First-principles data

Formula; Symmetry; Method; Result
Al2 C1 N1 Ti4; P3̄m1; DFT (PBE); "a-axis lattice constant 3.034 Å; unit-cell parameter c 13.66 Å"
HfTa2C3; P-3m1; DFT (PBEsol); "a-axis lattice constant 3.178 Å; unit-cell parameter c 7.777 Å; volumetric mass density 14.08 g/cm^3; average nearest-neighbor distance ⟨d_NN⟩ 2.238 Å; min. internuclear distance 2.227 Å"